r2SCAN run on MgHgGePbP4 (I-4) finished: hole effective mass mh* harmonically averaged over directions = 0.112 m₀, arithmetic mean of the Voigt and Reuss shear moduli = 30.92 GPa, modulus of elasticity (Hill average) = 79.85 GPa, second-order elastic constant C11 = 94.31 GPa, second-order elastic constant C12 = 50.94 GPa, second-order elastic constant C13 = 50.39 GPa
PBEsol run on ordered Na0.5Li0.5VSe1.5S0.5 (C2/m) (remark: doubtful: the gap is so narrow that the bands may be inverted) finished: hole effective mass mh* harmonically averaged over directions = 1.188 m₀
rVV10 run on ordered HfS1.2Se0.8 (C2/m), isolated sheet, 2L finished: hole effective mass mh* harmonically averaged over directions = 0.223 m₀
r2SCAN run on Li5CuO4 (P-1) finished: hole effective mass mh* harmonically averaged over directions = 2.380 m₀
PBEsol+D3(BJ) run on Ba2AuN (R3m) finished: hole effective mass mh* harmonically averaged over directions = 1.079 m₀
PBEsol+D3 run on AZTS (Pmc2_1) (remark: doubtful: the gap is so narrow that the bands may be inverted) finished: hole effective mass mh* harmonically averaged over directions = 0.242 m₀
PBEsol run on AlGa3Ge2O10 (Cm) (remark: doubtful) finished: hole effective mass mh* harmonically averaged over directions = 1.745 m₀
HSEsol run on ordered NbCoSi0.75Ge0.25 (P-43m) finished: hole effective mass mh* harmonically averaged over directions = 0.555 m₀
r2SCAN run on ordered In0.8Al0.1Ga0.1As (Cm) finished: hole effective mass mh* harmonically averaged over directions = 0.065 m₀, enthalpy of mixing ΔH_mix from the Imm2 end members In4AlAs5 and In4GaAs5 = 0.240 meV/atom
r²SCAN+rVV10 run on HMnCl3 (P-1) (remark: not the ground state; doubtful) finished: hole effective mass mh* harmonically averaged over directions = 1.477 m₀
TPSS run on ordered Cs0.5Rb0.5SrCl3 (Cmmm) (remark: doubtful) finished: hole effective mass mh* harmonically averaged over directions = 2.288 m₀
r²SCAN+D3(BJ) run on ordered W0.2Mo0.8Se2 (Cm), isolated sheet, 2L finished: hole effective mass mh* harmonically averaged over directions = 1.304 m₀